Calculated properties

Compound  Method  d(Te-N) to the leaving ligand in the reactant [angstrom]  Total bond order to the leaving ligand (Wiberg-Mayer analysis)  Relaxed stretching force constant of the bond being broken [N/m]  Q_Bader(L), L = leaving ligand, reactant geometry [e]  Vertical bond dissociation energy, electronic energy only [kJ/mol]
the gas-phase reaction TeH(NHMe) → TeH + NHMe  PBE0-D3(BJ)  2.013  0.94  252  -0.41  224
gas-phase reaction TeH(NHtBu) → TeH + NHtBu  PBE0-D3(BJ)  2.014  0.94  249  -0.41  231